When one antimony atom incorporated in delta-phase Ni$_{2}$Si at the nickel lattice site 3.8 Å below the (100) surface terminated by nickel (lattice parameters b < a < c) is calculated with BEEF-vdW on rescaled rev-vdW-DF2 geometries (remark: the same calculation in rev-vdW-DF2 missed its lab check on pure metals; the clean slab may be magnetic; a host atom moved far off its site; metastable, as a structure with a displaced host atom lies lower), the E$_{f}$(Sb_Ni) vs. SbH$_{3}$(g) − 3/2 H$_{2}$(g) and FM solid Ni is 1.79 eV. When the product complex for the gas-phase ligand-exchange reaction ZnCl$_{2}$ + Al(C$_{2}$H$_{5}$)$_{3}$ → Zn(C$_{2}$H$_{5}$)Cl + Al(C$_{2}$H$_{5}$)$_{2}$Cl (singlet state) is calculated with ωB97X-D3(BJ), the molar entropy at 298 K and 1 bar referenced to the isolated reactants is -156.3 J/(mol K), the d(Cl–Al) of the additional bond between the reactants is 2.30 Å, the Cl-Al Mayer bond order (extra bond between the reactants) is 0.60 and the Hirshfeld group charge Q of the atoms originating from the first reactant is 0.15 e. We ran r2SCAN ΔSCF on r2SCAN+rVV10 geometries on a Ru atom (bonded to 6 C, and to Al of the surface) of intact adsorbed (benzene)(1,3-cyclohexadiene)ruthenium on bare RuAl(110) (coverage 1.00 per nm²) (remark: its lab check passed, but had no case like this; partly dissociated, with a bond stretched by over 18%; at best metastable, as a reacted form is lower; less sure for a transition metal in a compound) and found that its Ru 3d5/2 CLS relative to the substrate component is 1.43 eV, its initial-state term of ΔE$_{B}$(Ru 3d5/2) relative to the substrate line is 1.29 eV and its final-state contribution to the Ru 3d5/2 core-level shift relative to the substrate peak is 0.14 eV. We ran rev-vdW-DF2//r2SCAN+rVV10 on the etch step *WBr + *Br → WBr2(g) (the W is an adatom, and takes Br from the terrace) on W(110) with its terrace covered by 3.5 Br per nm² (surface unit cell of 1.13 nm²) (remark: not checked against measurements; a higher saddle may lie on the way) and found that its reverse barrier from the adsorbed products is 0.52 eV. When the reaction Al(CF3COO)3* + 3 H* (on O) → Al vacancy holding 3 H + Al(CF3COO)3(g) at a top Al atom (originally bonded to 3 O) on uncovered amorphous Al$_{2}$O$_{3}$ surface (surface unit cell of 1.11 nm²) is calculated with ωB97M-V//r2SCAN+rVV10 (remark: not checked against measurements; crowded by its periodic images; one patch of a glass that a learned potential made), the energy cost of releasing the etch product from the surface into the gas phase is 5.21 eV. We ran DFT-r2SCAN on an O atom (bonded to 1 In and 3 Zn; 3.47 Å from the defect) at an O vacancy holding two H (charge +2; as one H on metal and a hydroxyl; the missing O was bonded to 2 In and 1 Ga; nearest metals Ga at 1.7 Å, In at 2.1 Å, Zn at 3.2 Å, In at 3.3 Å and Zn at 3.4 Å) in amorphous indium gallium zinc oxide with an atomic ratio of In:Ga:Zn = 5:1:6 (remark: such values missed their lab check; a learned potential made the glass) and found that its C_Q (e²qQ/h) of ¹⁷O is 2.79 MHz and its η (EFG) is 0.43. When a surface Cu atom (bonded to 9 Cu, and to Cl and Mo of the adsorbate; 0.1 Å above the adsorbate-free surface's top heavy atom; one of 2 alike) beside intact adsorbed MoCl5 on clean Cu(111) (areal coverage of 1.14 per square nanometer) is calculated with r2SCAN on r2SCAN+rVV10 geometries, the Bader atomic charge q(Cu) in the electronic ground state is 0.11 e. We ran DFT-PBEsol on a single Ru adatom on monolayer 1T-SnS2 (remark: the same calculation in r2SCAN+rVV10 missed its lab check on metal adatoms; functionals disagree on its spin) and found that its adsorption energy relative to the free atom (negative = bound) is -6.162 eV. We ran r2SCAN+rVV10 on the reaction Al* + F* + HCOOH(g) → Al(HCOO)* + HF(g) at the added Al atom (originally bonded to 5 F) on α-AlF$_{3}$(01$\bar{1}$2) with one extra AlF$_{3}$ formula unit (surface unit cell of 1.92 nm²) (remark: not checked against measurements; a state may be metastable) and found that its ΔE of ligand uptake is -0.23 eV. We ran harmonic transition-state theory on rev-vdW-DF2 on protonation of adsorbed acac by NH$_{3}$* to form Hacac* and NH$_{2}$* on Mo(321) (Hacac: acetylacetone (enol), acac: acetylacetonate) (remark: this method missed its lab check on barriers) and found that its log10 of the forward reaction rate per site in s⁻¹ at unit coverages and 200 °C is 3.5, its log10 of the forward reaction rate per site in s⁻¹ at unit coverages and 300 °C is 4.9, its log10 of the forward reaction rate per site in s⁻¹ at unit coverages and 400 °C is 5.9 and its log10 of the reverse reaction rate per site in s⁻¹ at unit coverages and 300 °C is 5.2. When a complex of a phosphorus substitutional on silicon and a boron substitutional on silicon in quartz (SiO$_{2}$) [P3$_{2}$21] (charge 0, C1 symmetry, local vibrational mode: the 3rd highest of 6, mainly a stretch of O-P) is calculated with DFT-r2SCAN (remark: its lab check passed, but had no case like this), the isotopic shift Δν in the harmonic approximation (¹⁰B relative to ¹¹B at the B atom of the defect) is 1.5 cm^-1 and the change in harmonic vibrational frequency on ¹⁸O labelling of one ¹⁶O lying 1.46 Å from the P of the defect is -32.1 cm^-1. We ran r2SCAN+rVV10 on Ir_3 cluster on the clean RuO$_{2}$(110) surface (most stable structure located, not reacted with the substrate) (remark: this method missed its lab check; rests on an intact structure that is metastable against reacting with the surface; the slab's magnetism may be an artefact) and found that its E$_{b}$ = [n E$_{adatom}$/slab − E$_{cluster}$/slab − (n − 1) E$_{slab}$]/n is 1.18 eV and its energy to remove one atom from the cluster as an isolated adatom is 2.04 eV.